DFT results

Within r²SCAN molecular dynamics, one impact of a neutral 25 eV Ar atom on initially bare monoclinic HfO2(-111), after adding 10.7 HF per nm² (θ = 0° from the surface normal, impact parameter b = 1.26 Å (H, depth 0.3 Å) and 1.79 Å (F, depth 0.2 Å), T_slab = 0 K, depth = 0 at the topmost host atom, negative above) (remark: the total energy wasn't well conserved; one trajectory, not a mean) is found to have a gain in potential energy (at 206.6 fs) of 10.29 eV and a gain in potential energy (at 327.4 fs) of 10.73 eV.
One impact of a neutral 75 eV Ar atom on p(2×2)-reconstructed clean Si(100) with buckled dimers (normal impact, in-plane distance from the aim point 1.79 Å for outermost-layer Si and 0.84 Å for Si at depth 1.4 Å, sample at 0 K, depths referenced to the topmost host atom, negative outward) was studied in r²SCAN molecular dynamics (remark: one trajectory, not a mean), where its gain in potential energy (at 0.7 fs) equals 0.01 eV, its gain in potential energy (at 4.1 fs) equals 0.12 eV, its gain in potential energy (at 7.5 fs) equals 0.60 eV, its gain in potential energy (at 11 fs) equals 2.03 eV, its gain in potential energy (at 14.4 fs) equals 5.19 eV and its gain in potential energy (at 18 fs) equals 10.43 eV.